First-principles data

We ran r²SCAN on Zn$_2$Mg$_2$S$_3$Se (#6) and found that its cell length a is 6.451 Å, its unit-cell parameter b is 3.961 Å and its cell length c is 6.867 Å.
We ran r²SCAN on an In substitutional on Mo (InMo) in β-MoB$_2$ (In doping level: 25%) and found that its cell length a is 2.999 Å, its cell length c is 23.90 Å, its ⟨d⟩ from the doped site to its 10 NNs is 2.892 Å and its volumetric strain based on volume per atom is 13.40 %.
When a Pb substitutional on Ti (PbTi) in Al$_2$Ti$_6$O (#225) (1 in every 24 substituted) is calculated with r²SCAN, the cell length a is 8.200 Å, the average nearest-neighbor distance at the doped site is 2.673 Å and the volumetric strain based on volume per atom is 2.150 %.
We ran r²SCAN on a Mo substitutional on vanadium (Mo$_{V}$) in A15 PdV$_3$ (Mo doping level: 8.33%) and found that its cell length a is 4.800 Å, its ⟨d⟩ from the doped site to its 14 NNs is 2.798 Å and its volumetric strain based on volume per atom is 1.173 %.